| crystal | space group | system | theory | remark | result |
|---|---|---|---|---|---|
| Al$_2$Cu$_3$Ag(11$\bar{2}$0) surface | P3m1, #156 | film 6.9 angstroms in thickness | PBEsol | - | surface formation energy 1.3 J m-2 |
| ZrScN | P3m1, #156 | C$_{\mathrm{N}}$ defect, 1 out of 9 | LDA | - | electronic density of states near the Fermi level (within about 0.4 eV) 0.788 states/eV per atom |
| AlB2-type titanium diboride | - | Pb$_{\mathrm{Ti}}$ defect, x_Pb = 12.5% | PBEsol | - | electronic density of states near the Fermi level (within about 0.4 eV) 0.233 states/eV per atom |
| Au$_5$MgSr | I$\bar{4}$m2, #119 | - | HSE06 | doubtful: it includes the strain energy of another functional's geometry | enthalpy of formation -0.5 eV per atom |
| Bi$_4$SrBaO$_8$ | Cm, #8 | - | EV93 | - | relative permittivity ε$_r$ (electronic contribution, averaged over directions) 4.761; isotropically averaged refractive index n(λ → ∞) 2.182 |
| Ti2NbGe2 | P4/mbm | neutral Nb vacancy, 40-atom cell, from the pure elements | PBEsol | - | defect formation enthalpy ΔH$_f$ 3.1 eV |
| Ga$_3$Ni$_2$RhZr$_3$(10$\bar{1}$0) surface | P$\bar{6}$2m, #189 | film 17.9 angstroms in thickness | vdW-DF2 | - | work function Φ 4.3 eV |
| Cr$_2$TiO$_6$ | P$\bar{3}$1m, #162 | - | MS2 | doubtful: it includes the strain energy of another functional's geometry | enthalpy of formation -2.4 eV per atom |
| TaGdNaKO$_5$(100) surface | P4/nmm, #129 | film 5.6 angstroms in thickness | PBEsol | - | largest atomic spin magnetic moment 6.818 μB |
| Ga$_4$PdSc | P2$_1$/m, #11 | Ge$_{\mathrm{Ga}}$ defect (5-fold site), 1 out of 16 | r²SCAN+SOC | doubtful: it includes the strain energy of another functional's geometry | substitution energy 0.6 eV |
| SnNb$_4$C$_2$P(11$\bar{2}$0) surface | P$\bar{6}$m2, #187 | film 8.1 angstroms in thickness | mBEEF | doubtful: it includes the strain energy of another functional's geometry | surface formation energy 2.2 J m-2 |
| V$_2$SiN$_2$S$_2$(11$\bar{2}$0) surface | P$\bar{6}$m2, #187 | film 6.0 angstroms in thickness | PBEsol | - | EA 5.5 eV |
| Ba6HfO8 | Fm-3m | neutral O interstitial, 30-atom cell | GW (G0W0@HSE06) | - | calculated largest gap near E$_F$ 4.195 eV; calculated energy separation between the highest filled and lowest empty states 4.195 eV |
| PdNi2InSb | P3m1 | neutral In-on-Pd antisite, 30-atom cell | r²SCAN | - | mean outward displacement of first-shell atoms from the defect site 0.074 Å; largest host-atom relaxation distance 0.288 Å |
| CrIr5 | P-62m | (10-10) surface, 8.1 Å film | r²SCAN | - | electronic density of states near the Fermi level (within about 0.2 eV) 1.050 states/eV per atom; degree of spin polarisation around E$_F$ 18.49 %; largest atomic spin magnetic moment 2.469 μB |
| trirutile-type nickel tantalate(001) surface | - | film 18.0 angstroms in thickness | HSE06 | - | ionization energy 8.2 eV |
| PtEuGe$_3$(100) surface | I4mm, #107 | film 8.9 angstroms in thickness | PBEsol | - | calculated energy band gap 0.0 eV |
| Hf$_5$Te$_4$(110) surface | I4/m, #87 | film 7.5 angstroms in thickness | rev-vdW-DF2 | doubtful: it includes the strain energy of another functional's geometry | surface formation energy 0.7 J m-2 |
| Pd$_4$TiHf$_2$As$_4$ | P1, #1 | Lu$_{\mathrm{Hf}}$ defect (15-fold site), 1 out of 6 | optB88-vdW | doubtful: it includes the strain energy of another functional's geometry | substitution energy -0.5 eV |
| VMo | Fd-3m | - | PBEsol | - | lowest q = 0 optical phonon frequency ν$_{opt}$ (minus sign if imaginary) 237.7 cm⁻¹ |
| VNbC(010) surface | C2/m, #12 | film 6.0 angstroms in thickness | HISS | - | work function Φ 3.2 eV |
| IrHf$_4$As | P4/mcc, #124 | P$_{\mathrm{As}}$ defect, 1 out of 4 | optPBE-vdW | - | electronic density of states near the Fermi level (within about 0.4 eV) 0.839 states/eV per atom |
| SnNi$_6$TeSe(100) surface | I4mm, #107 | film 7.4 angstroms in thickness | BEEF-vdW | - | electronic density of states near the Fermi level (within about 0.2 eV) 0.836 states/eV per atom |
| MgC$_5$P$_2$H$_{16}$O$_9$Cl$_2$ | P$\bar{1}$, #2 | neutral V$_{\mathrm{C}}$ defect (site 4 of 5), periodic cell with 70 atoms | HSE06+D3(BJ) | - | calculated largest gap near E$_F$ 6.295 eV; calculated energy separation between the highest filled and lowest empty states 6.295 eV |
| Rh$_6$IrFe$_2$(001) surface | C2/m, #12 | film 6.4 angstroms in thickness | PBEsol | - | work function Φ 5.1 eV |
| NbTa$_2$(10$\bar{1}$0) surface | P$\bar{3}$m1, #164 | film 12.0 angstroms in thickness | SCAN | - | surface formation energy 2.8 J m-2 |
| TiSr$_6$O$_8$ | Fm$\bar{3}$m, #225 | Sc$_{\mathrm{Sr}}$ defect, 1 out of 12 | r²SCAN | doubtful | total magnetization of the cell 1 μB |
| Ga$_2$AlIn$_2$P$_4$As | Cm, #8 | - | PET-OMAD-S (machine-learned potential) | - | bulk modulus K 70 GPa |
| TiSi$_4$C$_5$ | Cm, #8 | P$_{\mathrm{C}}$ defect (site 3 of 5), x_P = 6.67% | r²SCAN | doubtful | total magnetization of the cell 0.465 μB; largest atomic spin magnetic moment 0.077 μB |
| Ni$_4$RuSi$_{10}$ | C2/m, #12 | Pt$_{\mathrm{Ni}}$ defect (site 2 of 2), 1 out of 12 | r²SCAN | - | unit cell dimension a 6.649 Å; lattice parameter b 3.844 Å; lattice constant c 16.05 Å; average distance from the dopant site to its 8 nearest neighbors 2.474 Å; per-atom volume change ΔV/V$_0$ 1.559 % |
| ilmenite nickel titanium trioxide | R$\bar{3}$, #148 | Pd$_{\mathrm{Ni}}$ defect, 1 out of 8 | HSE06 | not the ground state; doubtful: the run may have ended in a false, metastable or unconverged electronic or spin state | calculated largest gap near E$_F$ 2.829 eV; calculated energy separation between the highest filled and lowest empty states 2.829 eV; total magnetization of the cell 12 μB |
| Al$_2$Mo$_3$C | P4$_1$32, #213 | Cd$_{\mathrm{Al}}$ defect, 1 out of 8 | HSE06 | - | substitution energy 1.1 eV |